compound	space group	theory	computed excess of the least direct gap over the band gap in LAK [eV]
Bi2GeS4	R-3m	LAK	0.00